First-principles data

At the rev-vdW-DF2 level, MoO2(acac)2 adsorbed on Mo(321) precovered with 7.8 H per nm² (1.67 nm² cell, acac: acetylacetonate) (remark: this method missed its lab check on clean surfaces; an adsorbed state may be short-lived) shows a change in adsorption energy from the clean surface (positive if weaker) of 0.78 eV. At the r2SCAN+rVV10//rev-vdW-DF2 level, Rh(CH2CHCH2)3 adsorbed on Rh(111) precovered with 3.8 I per nm² (1.57 nm² cell) (remark: the same calculation in rev-vdW-DF2 missed its lab check on clean surfaces; it may split as it lands; the slab's lower magnetic state isn't used; it binds differently on the clean surface) shows a change in adsorption energy from the clean surface (positive if weaker) of 0.77 eV. According to optB88-vdW//rev-vdW-DF2, AlH(CH3)2 adsorbed on F-precovered (15.0 nm⁻²) Al-terminated Al3Ti(110) (A = 1.4 nm²) (remark: the same calculation in rev-vdW-DF2 missed its lab check on clean surfaces; the surface itself rearranges; an adsorbed state may be short-lived; the layer has a lower arrangement that the search missed; may include a further rebuilding of the surface; it binds differently on the clean surface) has a change in adsorption energy from the clean surface (positive if weaker) of 0.29 eV. According to RPBE//rev-vdW-DF2, OH adsorbed on the (111) face of iridium already covered with 1.9 cyclopentadienyl ligands per square nanometer (A = 1.61 nm²) (remark: the same calculation in rev-vdW-DF2 missed its lab check on clean surfaces; the layer has a lower arrangement that the search missed; the clean surface's cell may differ in width) has a change in adsorption energy from the clean surface (positive if weaker) of -0.07 eV. At the RPBE//rev-vdW-DF2 level, C2H5-precovered Ru(0001) (4.9 C2H5 per nm²) with adsorbed N2O (A = 1.02 nm²) (remark: the same calculation in rev-vdW-DF2 missed its lab check on clean surfaces; an adsorbed state may be short-lived; the layer has a lower arrangement that the search missed; the search may have missed a lower arrangement of the layer) shows a change in adsorption energy from the clean surface (positive if weaker) of 0.32 eV. At the optB88-vdW//rev-vdW-DF2 level, SiH3Cl(ads) on NbSi2(10-12) with Si termination and a precoverage of 13.7 Si/nm² (A = 1.53 nm²) (remark: the same calculation in rev-vdW-DF2 missed its lab check on clean surfaces; an adsorbed state may be short-lived; the layer has a lower arrangement that the search missed; it binds differently on the clean surface) shows a change in adsorption energy from the clean surface (positive if weaker) of 0.37 eV. At the RPBE//rev-vdW-DF2 level, MoF6 on Si-terminated tetragonal MoSi2(112) with 6.5 preadsorbed Cl atoms per nm² (A = 1.24 nm²) (remark: the same calculation in rev-vdW-DF2 missed its lab check on clean surfaces; the surface itself rearranges; the layer rearranges into a higher form than its reference, and a lower one may exist; a ligand has nearly left the adsorbed molecule; may include a further rebuilding of the surface) shows a change in adsorption energy from the clean surface (positive if weaker) of 2.08 eV. According to RPBE//rev-vdW-DF2, adsorbed SiHCl3 on Me-amd-precovered (1.9 nm⁻²) Ni/Si-terminated NiSi(111) (1.54 nm² cell, Me-amd: N,N'-dimethylacetamidinate) (remark: the same calculation in rev-vdW-DF2 missed its lab check on clean surfaces; the clean surface's cell may differ in width) has a change in adsorption energy from the clean surface (positive if weaker) of 0.10 eV. According to rev-vdW-DF2, AlH(CH3) on Al/Sc-terminated Al3Sc(111) with preadsorbed Cp (3.0 nm⁻²) (A = 2.03 nm²) (remark: this method missed its lab check on clean surfaces; the surface itself rearranges; an adsorbed state may be short-lived; may include a further rebuilding of the surface; the clean surface's cell may differ in width) has a change in adsorption energy from the clean surface (positive if weaker) of 0.13 eV. According to optB88-vdW//rev-vdW-DF2, adsorbed Si on PF3-precovered (2.9 nm⁻²) Ni-terminated δ-Ni2Si(100) (cell axes ordered b < a < c) (A = 1.05 nm²) (remark: the same calculation in rev-vdW-DF2 missed its lab check on clean surfaces; the surface itself rearranges) has a change in adsorption energy from the clean surface (positive if weaker) of 0.16 eV. At the r2SCAN+rVV10//rev-vdW-DF2 level, SiH3N(CH3)2/TaSi2(10-12) (Si termination, N(CH3)2 precoverage 3.9 nm⁻²) (A = 1.53 nm²) (remark: the same calculation in rev-vdW-DF2 missed its lab check on clean surfaces; an adsorbed state may be short-lived; it may split as it lands; it binds differently on the clean surface) shows a change in adsorption energy from the clean surface (positive if weaker) of 1.41 eV. At the rev-vdW-DF2 level, Si3H8 adsorbed on Si-terminated CoSi2(111) precovered with 2.7 Me-amd per nm² (1.49 nm² cell, Me-amd: N,N'-dimethylacetamidinate) (remark: this method missed its lab check on clean surfaces; the layer has a lower arrangement that the search missed; the clean surface's cell may differ in width) shows a change in adsorption energy from the clean surface (positive if weaker) of 0.02 eV.